First-principles data

crystal  symmetry  system  theory  remark  result
MgLaAu4Zn2  R-3m  -  HSE  -  density of states N(E) averaged over approximately EF ± 0.4 eV 0.371 states/eV per atom
TaW3S5Te3  Pm  neutral Ta-on-Te antisite (site 2 of 3), 24-atom cell  DFT-LDA  -  density of states N(E) averaged over approximately EF ± 0.4 eV 0.177 states/eV per atom
La4As3Se  P2/c  neutral As vacancy (site 1 of 3), 32-atom cell  r²SCAN  -  density of states N(E) averaged over approximately EF ± 0.4 eV 0.376 states/eV per atom
LaTa2Ir2  I4/mmm  Ni atom occupying an Ir lattice site, 10% Ni  GGA-PBEsol  -  density of states N(E) averaged over approximately EF ± 0.4 eV 0.686 states/eV per atom
La2PdCu3Sn4  C222  Ge atom occupying a Sn lattice site (site 2 of 3), 1 in 12  HISS  -  density of states N(E) averaged over approximately EF ± 0.4 eV 0.338 states/eV per atom
TaNb3Ni12  Immm  -  GGA-PBEsol  -  density of states N(E) averaged over approximately EF ± 0.4 eV 0.496 states/eV per atom; ΔH_mix relative to TaNi3 (I4/mmm) and NbNi3 (I4/mmm) 0.060 meV/atom
CuAu3Ag2Zn8  Pm  -  r²SCAN  -  density of states N(E) averaged over approximately EF ± 0.4 eV 0.243 states/eV per atom
MgTiFe4  F-43m  Mn atom occupying a Mg lattice site, 1 in 4  DFT-LDA  doubtful  density of states N(E) averaged over approximately EF ± 0.4 eV 0.986 states/eV per atom; spin polarization P close to the Fermi level 0.84 %; total spin moment ms of the cell 26.54 μ_B; largest local magnetic moment (spin contribution) 3.221 μ_B
Fe13Ge3  Pm-3m  -  r²SCAN  -  density of states N(E) averaged over approximately EF ± 0.4 eV 0.667 states/eV per atom; spin polarization P close to the Fermi level -42.19 %; largest local magnetic moment (spin contribution) 2.763 μ_B
Mg3ScNi4  P4/mmm  neutral Sc vacancy, 32-atom cell  MS-B86bl  doubtful: the average over energy may be far from the value at the Fermi level itself, and can even change the other way  density of states N(E) averaged over approximately EF ± 0.4 eV 0.521 states/eV per atom
Pt2CuAl  Pmmm  Ag atom occupying a Cu lattice site, 1 in 8  HISS  -  density of states N(E) averaged over approximately EF ± 0.4 eV 0.183 states/eV per atom
cubic perovskite BaNbO3  Pm-3m  Ge atom occupying a Nb lattice site, 25% Ge  WC  -  density of states N(E) averaged over approximately EF ± 0.4 eV 0.299 states/eV per atom
LaIrRhSb2  P4/nmm  neutral Sb-on-Rh antisite, 30-atom cell  GGA-PBEsol  -  density of states N(E) averaged over approximately EF ± 0.4 eV 0.490 states/eV per atom
TaAu5  Amm2  -  DFT-LDA  -  density of states N(E) averaged over approximately EF ± 0.4 eV 0.505 states/eV per atom
SrLaGa2  P-1  neutral Ga-on-La antisite, 32-atom cell  HSE  -  density of states N(E) averaged over approximately EF ± 0.4 eV 0.498 states/eV per atom
CuSbSnS4  Imma  -  HSE  -  density of states N(E) averaged over approximately EF ± 0.4 eV 0.120 states/eV per atom
Ta8V  I4/mmm  Hf atom occupying a Ta lattice site (14-fold site), 1 in 24  HISS  -  density of states N(E) averaged over approximately EF ± 0.4 eV 1.098 states/eV per atom
Ba8Pt3S  R-3m  Sr atom occupying a Ba lattice site (next to 2 Pt and 1 S), 12.5% Sr  DFT-LDA  -  density of states N(E) averaged over approximately EF ± 0.4 eV 0.712 states/eV per atom
ScNiGa4  P21/m  Pb atom occupying a Ga lattice site (2-fold site), 1 in 16  r²SCAN  -  density of states N(E) averaged over approximately EF ± 0.4 eV 0.290 states/eV per atom
Sc2Ni6B  Fm-3m  Al substituting for B, 1 in 4  r²SCAN  doubtful: the average over energy may be far from the value at the Fermi level itself, and can even change the other way  density of states N(E) averaged over approximately EF ± 0.4 eV 0.497 states/eV per atom
Ba3Au  Cmcm  neutral Ba vacancy (14-fold site), 24-atom cell  GGA-PBEsol  -  density of states N(E) averaged over approximately EF ± 0.4 eV 1.204 states/eV per atom
SrRh6GeAs3  P-6m2  neutral Sr interstitial, 33-atom cell  HSE  -  density of states N(E) averaged over approximately EF ± 0.4 eV 0.335 states/eV per atom
Re4Al11  P-1  neutral Re-on-Al antisite (site 5 of 6), 30-atom cell  TM  -  density of states N(E) averaged over approximately EF ± 0.4 eV 0.287 states/eV per atom
RbCuFCl2  I4/mcm  O atom occupying a F lattice site, 1 in 6  HSE  -  density of states N(E) averaged over approximately EF ± 0.4 eV 0.159 states/eV per atom